Calculated properties

interface between NbTi and amorphous ZrO2 | DFT (r2SCAN) (remark: a learned potential made the glass) | Φ_m of the separated electrode: 3.688 eV | unrelaxed interfacial separation energy per unit area: 4.071 J/m^2